trigonal NaRhSe2 (P-3m1) | PBEsol | enthalpy of formation -0.7 eV per atom
cubic Ti6Al2C (Fm-3m) | MACE-MPA-0 (machine-learned potential) | enthalpy of formation -0.5 eV per atom
cubic Cs2NaIrF6 (Fm-3m) | PET-MAD-S 1.6 (machine-learned potential) | enthalpy of formation -2.6 eV per atom
scheelite LuNbO4 | LDA (remark: doubtful: it includes the strain energy of another functional's geometry) | enthalpy of formation -3.5 eV per atom
Sc2InYN4 (Cmmm) | r²SCAN | enthalpy of formation -1.5 eV per atom
Al3GaSb3P (R3m) | PET-OMat-S (machine-learned potential) | enthalpy of formation -0.2 eV per atom
rhombohedral Sr2IrZn (R3m) | PBEsol | enthalpy of formation -0.3 eV per atom
monoclinic ScAsSe3 (P21/m) | r²SCAN | enthalpy of formation -1.0 eV per atom